| compound | symmetry | system | method | remark | result |
|---|---|---|---|---|---|
| gas-phase reaction Nb(N(CH3)2)5 + CH3OH → Nb(N(CH3)2)4(CH3O) + HN(CH3)2 | - | - | PBE0-D3(BJ)//ωB97X-D3(BJ) | the same calculation in ωB97M-V missed its lab check on transition metals' reaction enthalpies | reaction enthalpy at 298 K -53.2 kJ/mol |
| Bi/Li-substituted SrZrO3 in the perovskite structure (1 Sr-site Bi and 1 Sr-site Li per 8 f.u.) | - | most stable configuration found, stress-free, Pm symmetry, pseudocubic setting (a ≤ b ≤ c) | GGA-PBEsol | not checked against measurements; the cell is polar, so this may be a frozen ferroelectric's response; includes local shifts around the defects | ionic polarization from formal charges 11.8 μC/cm² |
| gallium zinc oxide (amorphous, 1 Ga per 5 Zn) | - | H atom (of a hydroxyl; nearest O at 1.003 and 1.69 Å; its O has Zn at 1.92 Å (which has 4 O), Zn at 2.08 Å (5 O), Zn at 2.09 Å (4 O)) at interstitial H (charge +1; as a hydroxyl; nearest metals Zn at 2.5 Å, Zn at 2.6 Å, Zn at 2.6 Å, Zn at 2.7 Å and Zn at 2.7 Å) | r²SCAN | such values missed their lab check, which had only other elements; a learned potential made the glass; includes a lasting rearrangement of the glass | quadrupole coupling C_Q of ²H 0.187 MHz; field-gradient asymmetry η 0.03 |
| ZnSe:N (F-43m, N_N = 6.9×10²⁰ cm⁻³, 3.12% of Se sites) | - | neutral dopants in a periodic supercell, undoped r2SCAN lattice parameters, without SOC | HSE06 on r2SCAN geometries | not checked against measurements | band velocity relative to the undoped band's (corrected for the array's band folding, at the Fermi surface) 0.97; spectral weight kept by the unfolded band (at the Fermi surface) 95 %; share of the band on N (at the Fermi surface) 2.3 %; share of the band on the replaced atom before doping (at the Fermi surface) 2.5 % |
| clean GaAs(110) surface under +1.5% in-plane strain | - | reaction PH3(g) → PH2* + H* (dissociative adsorption; PH2 goes to the Ga atom and H to the As atom) at two bonded surface atoms (bare Ga and bare As), surface cell area 1.39 nm² | transition-state theory on ωB97M-V//r2SCAN+rVV10 | r2SCAN+rVV10 missed its lab check on barriers | log10 of the rate of crossing the barrier in s⁻¹ (from the gas at 1 Torr, per free site, 400 °C) -4.0; log10 of the rate of crossing the barrier in s⁻¹ (from the gas at 1 Torr, per free site, 550 °C) -2.7; log10 of the rate of crossing the barrier in s⁻¹ (from the gas at 1 Torr, per free site, 700 °C) -1.9; log10 of the rate constant of crossing the barrier in s⁻¹ (from the adsorbed state, 400 °C) 0.8; log10 of the rate constant of crossing the barrier in s⁻¹ (from the adsorbed state, 550 °C) 2.9; log10 of the rate constant of crossing the barrier in s⁻¹ (from the adsorbed state, 700 °C) 4.4 |
| Si(110), with one H on each top Si atom | - | etch step (*Si)(*SiH)2SiH + F2(g) → (*Si)(*SiH)SiHF + *SiHF (F2 breaking the Si-Si chain bond), 1.25 nm² cell | rev-vdW-DF2//r2SCAN+rVV10 | not checked against measurements; the molecule's second half may instead land elsewhere or escape | reaction energy (from the separated reactants to the product) -6.50 eV |
| cleavage of the aluminum-nitrogen (Al-N) bond of the AlN model cluster Al(NH2)2(NH3)-NHAl(NH2)2(NH3) by H2O2 in water, the O-O bond of H2O2 remaining whole | - | 3 additional explicit H₂O, etchant at 1 mol L⁻¹, path starting with binding of the new group at the metal center | PBE0-D3(BJ)/SMD//B3LYP-D4 | this method missed its lab check; the metal has fewer neighbors than in many solids, so may react far more easily than its film; the metal may hold too few waters; ωB97M-V's barriers on metals are below measured ones; forms with a further bridge, which can be much lower, were left out | Gibbs energy barrier at 25 °C (largest rise from the reactants or any minimum reached first, even off the path) 50.5 kJ/mol; log10 of the Eyring rate per bond in s⁻¹ (25 °C, 1 mol/L of etchant) 4.0 |
| NiSi2 | Fm-3m | W on Ni's site | r²SCAN | - | Bader charge of W -0.34 e; magnetic moment of W 0 μB; relaxation volume 8.5 Å³; shortest W-Si distance 2.43 Å |
| acetylacetone (enol) adsorbed on Ge(111), with one Cl on each top Ge atom | - | coverage 0.80 per nm², intact | r2SCAN+rVV10 | not checked against measurements | adsorption energy (negative if bound) -0.40 eV |
| alpha-gallium(III) oxide | - | Zn at the Ga position, defect charge +1, spin magnetic moment 2 μB | HSE | - | on-site force constant of Zn (softest direction) 9.4 eV/Å²; on-site force constant of Zn (intermediate direction) 13.9 eV/Å²; on-site force constant of Zn (stiffest direction) 15.5 eV/Å² |
| silicon dangling bond with three carbon back bonds near the interface between SiO2 and the polar surfaces of 4H-SiC | - | 0.8 Å into the 4H-SiC from interface 1, the Si face, (0001), of 4H-SiC against SiO2, total charge 0, reaction: Si• + HCl → Si-Cl + H | r²SCAN | one path at one site in one model; not checked against measurements | reaction energy from separated reactants to separated products 1.59 eV |
| polar orthorhombic HfO2 with Ce substituting for 12.5% of the cations | - | (111) film with εxx = εyy = +2% in the film plane, one Hf28Ce4O64 SQS supercell, homogeneous reversal via space group Pbcm, O atoms traversing the cation planes | DFT-LDA | the same calculation in r2SCAN+rVV10 missed its lab check; real films switch at far lower fields | intrinsic coercive field from the path's steepest slope (forward) 18.3 MV/cm; intrinsic coercive field from the path's steepest slope (backward) 18.4 MV/cm |
| α-aluminum oxide | - | Mo at the Al position, total magnetic moment 2 μB for q = +1 and 3 μB for q = 0 | r²SCAN | such values missed their lab check | emission width at 0 K (electron capture at charge +1) 0.75 eV; emission width at 0 K (hole capture at charge 0) 0.73 eV |
| alpha-quartz silicon dioxide | No. 154 | interstitial F atom, net spin moment: 0 μB for charge +1, 1 μB for charge 0, metastable defect configuration for charge 0 | HSE | the same atoms are lower as another defect | mass-weighted displacement ΔQ between the charge states (+1/0) 3.10 amu^½ Å; largest displacement of an atom between the charge states (+1/0) 0.32 Å |
| silicon carbide | No. 216 | [111] compression with full transverse and shear relaxation | r²SCAN | - | true compressive stress (at 12% compressive strain) 79.6 GPa; true compressive stress (at 14% compressive strain) 93.5 GPa; true compressive stress (at 16% compressive strain) 106.1 GPa; true compressive stress (at 18% compressive strain) 117.3 GPa; true compressive stress (at 20% compressive strain) 127.0 GPa; true compressive stress (at 22% compressive strain) 134.2 GPa |
| (001)-oriented anatase TiO2 after surface hydroxylation (4.7 × 10¹⁴ terminal OH groups/cm²) | - | C atom (in C6H15O3Ti; bonded to H, O and 2 C; one of 2 alike) of the adsorbed product of the step O-Ti(OiPr)3* + H2O → O-Ti(OH)(OiPr)2* + iPrOH (earlier: Ti(OiPr)4 binds at O-H and loses OiPr as iPrOH), adsorbed at a surface density of 0.78 × 10¹⁴ per cm² | r2SCAN ΔSCF on r2SCAN+rVV10 geometries | not checked against measurements; the real surface's full reconstruction is left out; the product may have lower forms | core-level C 1s binding-energy shift (relative to C bonded to H, O and 2 C in gaseous Ti(OiPr)4) -0.20 eV; initial-state part of the C 1s shift (relative to C bonded to H, O and 2 C in gaseous Ti(OiPr)4) 0.87 eV |
| monoclinic HfO2 | P21/c | Sr on Hf's site next to Ta on Hf's site, charge -2, spin 1/2, about C1 symmetry, nucleus: Hf with 7 O at 2.05 to 2.23 Å, 3.4 Å from the atom with the most spin | DD-PBE0 on HSE06 geometries | hardly checked against measurements for such a metal; the isotropic part lacks core polarization | isotropic ¹⁷⁷Hf hyperfine coupling a 19.3 MHz; axial ¹⁷⁷Hf hyperfine coupling b (A∥ = a + 2b) -0.34 MHz |
| cubic Y2O3 | Ia-3 | Bi on Y's site, charge -1, spin 1/2, on the Y site with 6 O at a mean 2.28 Å, about C3 symmetry, nucleus: Bi with 6 O at 2.37 to 2.61 Å, part of the defect and with the most spin | HSE | this charge is never the stable one; the isotropic part lacks core polarization | principal ²⁰⁹Bi hyperfine value (smallest in size) -370 MHz; principal ²⁰⁹Bi hyperfine value (middle in size) -2214 MHz; principal ²⁰⁹Bi hyperfine value (largest in size) -2214 MHz |
| am-In2O3 | - | In atom (bonded to 6 O at 2.08 to 2.27 Å), pristine, quenched model 5 | r²SCAN | such values missed their lab check, which had only other elements; a learned potential made the glass | quadrupole coupling C_Q of ¹¹⁵In -189 MHz; field-gradient asymmetry η 0.47 |
| Σ5 (310)[001] symmetric tilt coincidence-site-lattice boundary in CsCl-type RhAl with Co occupying the Al site | - | Al substitutional site, 1.3 Å off the boundary plane, 1 solute/0.84 nm² | r²SCAN | not checked against measurements | segregation energy from a substitutional site in bulk RhAl (negative if bound) -0.27 eV |
| pristine TiN(100) | - | one impact of a neutral 5 eV O atom, along the surface normal, targeted 0.1 Å off the highest Ti atom, path 0.10 Å from Ti (0.2 Å deep) and 0.10 Å from N (2.2 Å deep), 0 K slab, depth zero at the host's highest atom, positive downward | r2SCAN molecular dynamics | one trajectory, not a mean | distance from the projectile to its nearest atom (at 1.1 fs) 3.19 Å; distance from the projectile to its nearest atom (at 8.7 fs) 2.53 Å; distance from the projectile to its nearest atom (at 15.4 fs) 1.83 Å; distance from the projectile to its nearest atom (at 22.5 fs) 1.20 Å; distance from the projectile to its nearest atom (at 25.3 fs) 1.38 Å; distance from the projectile to its nearest atom (at 33.6 fs) 2.31 Å |
| borosilicate glass with an atomic ratio B:Si = 4:15 (modeled as Si30B8O72) | - | reaction B-O + HCl → B-Cl + H-O of one molecule with one B-O bond, attack on B bonded to 3 O, cleaving one 1.37 Å bond to O that bridges 2 B at 130°, site chosen for low product energy | transition-state theory on r2SCAN+rVV10 | not checked against measurements; the glass is a bond-switching model; may be several orders of magnitude too high; no tunnelling or back reaction | log10 of the rate constant in s⁻¹ (once the molecule is beside the bond, 25 °C) -4.5; log10 of the rate per bond in s⁻¹ (in equilibrium with the gas at 1 bar, 25 °C) -4.5 |
| HfO2 on Si(001) | - | Si atom (bonded to 1 O at 1.66 Å, 1 N at 1.73 Å and 2 Si at 2.33 to 2.37 Å; bonded to the added N; 0.6 Å into the Si from the interface) at a Si dangling bond (backed by two Si and one O) with added NH2 (charge 0; 0.4 Å into the amorphous HfO2 from the interface) in a stack | HSE06 ΔSCF | atoms' shifts narrowly missed their lab check; one small model of the interface; the frozen core made Si's shifts 12% too large in test molecules | core-level Si 2p binding-energy shift (relative to the mean line inside the Si without the defect) 1.39 eV |
| indium zinc oxide (amorphous, 5 In per 1 Zn) | - | In atom (bonded to 5 O at 2.02 to 2.36 Å), pristine, quenched model 4 | HSE06 on r2SCAN geometries | such values missed their lab check, which had only other elements; a learned potential made the glass; the sign means little, as η is near 1 | quadrupole coupling C_Q of ¹¹⁵In 344 MHz |
| the reaction SiH3Cl* → SiH2Cl* + H* on Ru/Si-terminated CsCl-type RuSi(110) precovered with 7.2 Cl per nm² | - | 0.97 nm² cell | harmonic transition-state theory on optB88-vdW//rev-vdW-DF2 | the same calculation in rev-vdW-DF2 missed its lab check on clean surfaces' barriers; the surface itself rearranges; the layer rearranges into a higher form than its reference, and a lower one may exist | log10 of the backward rate constant in s⁻¹ (300 °C, per site at unit coverages) 10.0; log10 of the reaction probability per collision from the gas (300 °C, if the layer doesn't block it) -0.2 |
| Hf diffusion along the coincidence interface of Cu(111) with N-terminated TiN(111) | - | matched at 4:3 surface cells, rotated by 30°, TiN strained by -2.4% and -2.4% | RPBE | the same calculation in r2SCAN missed its lab check; an idealized interface | energy of the substitutional Hf above the most stable state of Hf there 0.21 eV; energy of the pair of substitutional Hf and a vacancy on Cu sites above the most stable state of Hf there 0.00 eV; energy of the Hf interstitial or interstitialcy above the most stable state of Hf there 2.31 eV |
| the gas-phase oxidative addition Ir(hfac)(CO)2 + CH3OH → IrH(CH3O)(hfac)(CO)2 | - | hfac: hexafluoroacetylacetonate | ωB97X-D3(BJ) | - | Hirshfeld charge on the Ir in the first reactant 0.10 e; O-H distance (reacting bond in the second reactant) 0.96 Å; O-H Mayer bond order (reacting bond in the second reactant) 0.98; Hirshfeld charge on the O in the second reactant -0.26 e |
| platinum | No. 225 | Pt vacancy at the (111) unstable stacking fault along the 1/6[11-2] slip path | r²SCAN | - | relaxation volume (far from the fault) -6.8 Å³ |
| w-aluminum nitride | - | Y at the Al position neighboring the N vacancy, charge 0, spin 1/2, about Cs symmetry, nucleus: Al with 3 N at 1.86 to 1.93 Å, 2.98 Å from the atom with the most spin, mean of 2 alike | PBEsol on HSE06 geometries | the isotropic part lacks core polarization | isotropic ²⁷Al hyperfine coupling a 38.4 MHz; axial ²⁷Al hyperfine coupling b (A∥ = a + 2b) 5.86 MHz |
| gaseous LaEt3⁺ | - | doublet, cation of: triethyllanthanum | ωB97X-D3(BJ) | - | Hirshfeld charge on the La atom 0.88 e; least positive Hirshfeld charge on one ethyl ligand -0.10 e; most positive Hirshfeld charge on one ethyl ligand 0.32 e; Hirshfeld spin population on the La atom 0.11; lowest Hirshfeld spin population on one ethyl ligand 0.01; highest Hirshfeld spin population on one ethyl ligand 0.88 |
| Cd-doped wurtzite ZnS with Cd on 4.17% of cation sites | - | σ = 0, single SQS configuration, Zn46Cd2S48 | r2SCAN+rVV10 | - | mean Born effective charge of Zn (perpendicular to c) 1.93 e; mean Born effective charge of Zn (along c) 2.02 e; mean Born effective charge of Cd (perpendicular to c) 2.02 e; mean Born effective charge of Cd (along c) 2.13 e; mean Born effective charge of S (perpendicular to c) -1.93 e; mean Born effective charge of S (along c) -2.03 e |
| interstitial Rh in amorphous Na2Si2O5 | - | in charge state +1, mean value across supercells | HSE06 on r2SCAN geometries | not checked against measurements; a learned potential made the glass | barrier to migrate 10 Å from its lowest site 2.49 eV |